DFT results

[HISS] Mo2P3 (C2/m): volume = 15 Å^3/atom
[DFT (PBEsol)] Pd8Au (C2/m): electronic density of states near the Fermi level (within about 0.4 eV) = 1.661 states/eV per atom